Calculated properties

PBEsol ΔSCF on r²SCAN+rVV10 geometries gives a Cl atom (in Cl2Sn; bonded to Sn; one of 2 alike) of the adsorbed product of the step O-H* + O-SnCl3* → (O)2SnCl2* + HCl (earlier: SnCl4 binds at O-H and loses Cl as HCl) on non-crystalline SiO2 carrying 4.1 OH per nm² of surface (areal coverage of 0.69 per square nanometer) (remark: its lab check passed, but had no case like this; one small patch, and a learned potential made the glass; the surface is metastable, as it has a lower form; the product may have lower forms) a Cl 2p3/2 BE (vs. E_vac of the adsorbate-free surface, one-point calibration to experiment) of 205.59 eV. HSE06 ΔSCF on r²SCAN+rVV10 geometries predicts that a Cl atom (bonded to Al, and to Ga of the surface) of intact adsorbed AlMe2Cl on bare GaAs(110) (coverage 0.74 per nm²) (remark: its lab check passed, but had no case like this) has a Cl 2p3/2 BE (vs. E_vac of the adsorbate-free surface, one-point calibration to experiment) of 203.98 eV. HSE06 ΔSCF on r²SCAN+rVV10 geometries predicts that a Cl atom (in CH3Cl2Si; bonded to Si, and to Zr of the surface; one of 2 alike) of reacted SiMeCl3 (split into CH3Cl2Si (on O and Zr) and Cl (on Zr)) on bare (-111) surface of monoclinic ZrO2 (areal coverage of 0.75 per square nanometer) (remark: its lab check passed, but had no case like this; other products may be lower) has a Cl 2p3/2 BE (vs. E_vac of the adsorbate-free surface, one-point calibration to experiment) of 205.41 eV. HSE06 ΔSCF on r²SCAN+rVV10 geometries predicts that a Cl atom (bonded to 2 Hf of the surface) of the adsorbed product of the step ZrCl4 → ZrCl3* + Cl* on bare (-111) surface of monoclinic HfO2 (areal coverage of 0.76 per square nanometer) (remark: its lab check passed, but had no case like this; the product may have lower forms) has a Cl 2p3/2 BE (vs. E_vac of the adsorbate-free surface, one-point calibration to experiment) of 203.41 eV. HSE06 ΔSCF on r²SCAN+rVV10 geometries predicts that a surface Cl atom (bonded to Al; accepting an H bond from O; 0.2 Å below the adsorbate-free surface's top heavy atom) beside the adsorbed product of the step O-H* + SiH(NMe2)3 → O-SiH(NMe2)2* + HNMe2 on chlorinated α-Al2O3(0001) slab with a terminal Cl density of 5.1 nm⁻² and a bridging OH density of 5.1 nm⁻² (areal coverage of 0.73 per square nanometer) (remark: its lab check passed, but had no case like this; the product may have lower forms) has a Cl 2p3/2 BE (vs. E_vac of the adsorbate-free surface, one-point calibration to experiment) of 205.21 eV. RPBE ΔSCF on r²SCAN+rVV10 geometries predicts that a Cl atom (bonded to W, and to Al of the surface; Cl-W 2.47 Å, Cl-surface Al 2.34 Å; one of 2 alike) of intact adsorbed WCl6 on clean NiAl(110) (areal coverage of 1.08 per square nanometer) (remark: its lab check passed, but had no case like this; partly dissociated, with a bond stretched by over 18%; may be in another magnetic state; at best metastable, as a reacted form is lower) has a BE(Cl 2p3/2) relative to the Fermi edge with single-line experimental calibration of 198.77 eV. r²SCAN ΔSCF on r²SCAN+rVV10 geometries gives a Cl atom (bonded to Ti of the surface; one of 2 alike) of intact adsorbed SOCl2 on clean TiN(100) (areal coverage of 0.86 per square nanometer) (remark: its lab check passed, but had no case like this; partly dissociated, with a bond stretched by over 18%; at best metastable, as a reacted form is lower) a BE(Cl 2p3/2) relative to the Fermi edge with single-line experimental calibration of 198.25 eV. r²SCAN ΔSCF on r²SCAN+rVV10 geometries predicts that a Cl atom (in Cl3Si; bonded to Si; one of 2 alike) of reacted SiCl4 (split into Cl3Si (on Cu and O) and Cl (on Cu)) on clean Cu2O(111) (areal coverage of 0.81 per square nanometer) (remark: its lab check passed, but had no case like this; another termination may be more stable; the surface is metastable, as it has a lower form; includes a rearrangement of the slab; other products may be lower; less sure, as electrons probably drifted into a level that the hole pulls down) has a Cl 2p3/2 BE (vs. E_vac of the adsorbate-free surface, one-point calibration to experiment) of 205.55 eV. HSE06 ΔSCF on r²SCAN+rVV10 geometries predicts that a Cl atom (bonded to 2 Ga of the surface) of reacted SiH2Cl2 (split into SiH2 (on O) and 2 × Cl (on Ga)) on clean (010) surface of β-Ga2O3 (areal coverage of 0.73 per square nanometer) (remark: its lab check passed, but had no case like this; the surface is metastable, as it has a lower form; other products may be lower) has a Cl 2p3/2 BE (vs. E_vac of the adsorbate-free surface, one-point calibration to experiment) of 205.57 eV. PBEsol ΔSCF on r²SCAN+rVV10 geometries gives a Cl atom (in AlCl; bonded to Al) of reacted AlCl3 (split into AlCl (on N) and 2 × Cl (on Si)) on bare β-Si3N4(10-10) (coverage 0.76 per nm²) (remark: its lab check passed, but had no case like this; other products may be lower) a Cl 2p3/2 BE (vs. E_vac of the adsorbate-free surface, one-point calibration to experiment) of 205.11 eV. RPBE ΔSCF on r²SCAN+rVV10 geometries gives a Cl atom (in Cl2MoO; bonded to Mo, and to Ti of the surface; Cl-Mo 2.41 Å, Cl-surface Ti 2.46 Å) of reacted MoOCl4 (split into Cl2Mo (on Si and Ti), O (on Si and Ti) and 2 × Cl (on Ti)) on bare C54-phase TiSi2(001) (areal coverage of 0.64 per square nanometer) (remark: its lab check passed, but had no case like this; the thin slab distorts; the surface is metastable, as it has a lower form; other products may be lower) a BE(Cl 2p3/2) relative to the Fermi edge with single-line experimental calibration of 198.99 eV. PBEsol ΔSCF on r²SCAN+rVV10 geometries predicts that a surface Cl atom (bonded to C of the adsorbate; 0.8 Å above the adsorbate-free surface's top heavy atom) beside reacted CF2 (turned into CClF2 (with Cl from the slab, on Si)) on Si(111), with one Cl on each top Si atom (coverage 0.87 per nm²) (remark: other products may be lower) has a Cl 2p3/2 BE (vs. E_vac of the adsorbate-free surface, one-point calibration to experiment) of 205.02 eV. r²SCAN ΔSCF on r²SCAN+rVV10 geometries gives a Cl atom (bonded to Ta; Cl-Ta 2.43 Å) of intact adsorbed TaCl5 on bare Al(111) (coverage 0.91 per nm²) (remark: its lab check passed, but had no case like this) a BE(Cl 2p3/2) relative to the Fermi edge with single-line experimental calibration of 198.15 eV. r²SCAN ΔSCF on r²SCAN+rVV10 geometries predicts that a Cl atom (in Cl4Ta; bonded to Ta; Cl-Ta 2.42 Å) of reacted TaCl5 (split into Cl4Ta (on O and Zn) and Cl (on Zn)) on hydroxylated wurtzite ZnO(0001) (5.6 bridging OH/nm²) (areal coverage of 0.92 per square nanometer) (remark: its lab check passed, but had no case like this; the slab has an unscreened polarization field; the slab's own field lowers the top's lines by roughly 0.2 eV against the substrate's; other products may be lower) has a Cl 2p3/2 BE (vs. E_vac of the adsorbate-free surface, one-point calibration to experiment) of 201.20 eV. r²SCAN ΔSCF on r²SCAN+rVV10 geometries gives a Cl atom (in BCl2; bonded to B, and to Pt of the surface) of the adsorbed product of the step BCl3 → BCl2* + Cl* on clean Pt(111) (areal coverage of 0.94 per square nanometer) (remark: its lab check passed, but had no case like this; the program warned about the relaxation's electronic state; the product may have lower forms) a BE(Cl 2p3/2) relative to the Fermi edge with single-line experimental calibration of 198.47 eV. PBEsol ΔSCF on r²SCAN+rVV10 geometries predicts that a Cl atom (bonded to 3 Ta of the surface) of reacted TaCl5 (split into Cl3Ta (on Ta) and 2 × Cl (on Ta)) on clean Ta(110) (areal coverage of 0.81 per square nanometer) (remark: its lab check passed, but had no case like this; other products may be lower) has a BE(Cl 2p3/2) relative to the Fermi edge with single-line experimental calibration of 199.73 eV. RPBE ΔSCF on r²SCAN+rVV10 geometries predicts that a Cl atom (bonded to Al, and to Cu of the surface; Cl-Al 2.17 Å, Cl-surface Cu 2.56 Å; one of 2 alike) of intact adsorbed Al2Cl6 on clean Cu(111) (areal coverage of 1.14 per square nanometer) (remark: its lab check passed, but had no case like this; partly dissociated, with a bond stretched by over 18%; at best metastable, as a reacted form is lower) has a BE(Cl 2p3/2) relative to the Fermi edge with single-line experimental calibration of 199.22 eV. r²SCAN ΔSCF on r²SCAN+rVV10 geometries gives a Cl atom (in BCl; bonded to B) of the adsorbed product of the step O-H* + O-BCl2* → (O)2BCl* + HCl (earlier: BCl3 binds at O-H and loses Cl as HCl) on non-crystalline InGaZnO4 carrying 6.9 OH per nm² of surface (areal coverage of 0.86 per square nanometer) (remark: its lab check passed, but had no case like this; one small patch, and a learned potential made the glass; the surface is metastable, as it has a lower form; the product may have lower forms) a Cl 2p3/2 BE (vs. E_vac of the adsorbate-free surface, one-point calibration to experiment) of 204.03 eV. r²SCAN ΔSCF on r²SCAN+rVV10 geometries predicts that a Cl atom (bonded to 2 La of the surface; accepting an H bond from O) of reacted HCl (split into Cl (on La) and H (on O)) on clean (0001) surface of hexagonal La2O3 (areal coverage of 0.83 per square nanometer) (remark: its lab check passed, but had no case like this; other products may be lower; a little less sure, as it converged slowly) has a Cl 2p3/2 BE (vs. E_vac of the adsorbate-free surface, one-point calibration to experiment) of 202.50 eV. PBEsol ΔSCF on r²SCAN+rVV10 geometries predicts that a Cl atom (bonded to Mo, and to Ir of the surface; Cl-Mo 2.64 Å, Cl-surface Ir 2.43 Å) of intact adsorbed MoOCl4 on p(2×2)-O/Ir(111) (0.25 ML, fcc hollow) (areal coverage of 0.98 per square nanometer) (remark: its lab check passed, but had no case like this; at best metastable, as a reacted form is lower) has a BE(Cl 2p3/2) relative to the Fermi edge with single-line experimental calibration of 197.97 eV. PBEsol ΔSCF on r²SCAN+rVV10 geometries predicts that a Cl atom (bonded to Zr) of intact adsorbed ZrCl4 on hydroxylated anatase TiO2(001), with 4.7 terminal OH per nm² (coverage 0.78 per nm²) (remark: its lab check passed, but had no case like this; the real surface's full reconstruction is left out) has a Cl 2p3/2 BE (vs. E_vac of the adsorbate-free surface, one-point calibration to experiment) of 203.22 eV. r²SCAN ΔSCF on r²SCAN+rVV10 geometries gives a Cl atom (in Cl4W; bonded to W, and to Co of the surface; one of 3 alike) of the adsorbed product of the step WCl5 → WCl4* + Cl* on clean Co(0001) (areal coverage of 1.19 per square nanometer) (remark: its lab check passed, but had no case like this; the program warned about the relaxation's electronic state; the product may have lower forms) a BE(Cl 2p3/2) relative to the Fermi edge with single-line experimental calibration of 198.60 eV. r²SCAN ΔSCF on r²SCAN+rVV10 geometries gives a Cl atom (bonded to Al of the surface; accepting an H bond from N) of reacted BCl3 (split into BCl2F (with F from the slab, with no bond to the surface) and Cl (on Al)) on AlN(10-10), with one F on each top Al and one H on each top N (coverage 1.08 per nm²) (remark: its lab check passed, but had no case like this; other products may be lower) a Cl 2p3/2 BE (vs. E_vac of the adsorbate-free surface, one-point calibration to experiment) of 205.12 eV. HSE06 ΔSCF on r²SCAN+rVV10 geometries predicts that a Cl atom (bonded to 3 Y of the surface) of reacted SiMe3Cl (split into C3H9Si (on O and Y) and Cl (on Y)) on clean bixbyite Y2O3(111) surface (areal coverage of 0.52 per square nanometer) (remark: its lab check passed, but had no case like this; other products may be lower) has a Cl 2p3/2 BE (vs. E_vac of the adsorbate-free surface, one-point calibration to experiment) of 203.19 eV.